First-principles data

- HfSeTe (P3̄m1, trigonal): SevenNet-0 (machine-learned potential) (remark: doubtful: it includes the strain energy of another functional's geometry) energy of formation -1.09 eV per atom
- V₆Pd₃Ni₂Ag (C2/m, monoclinic): MACE-MPA-0 (machine-learned potential) energy of formation -0.05 eV per atom
- LaLuO₃ (R3̄, rhombohedral): MACE-MPA-0 (machine-learned potential) energy of formation -3.68 eV per atom
- MnFe₂Co₃ (Cmmm, orthorhombic): HSE06 hybrid DFT (remark: doubtful: it includes the strain energy of another functional's geometry) energy of formation -0.08 eV per atom